{"formula": "Ti₂Al₃Pt₃", "sg": "Pmmn", "xc": "r²SCAN+D3(BJ)", "N(E) within ~0.4 eV of E_F [states/eV per atom]": 0.609}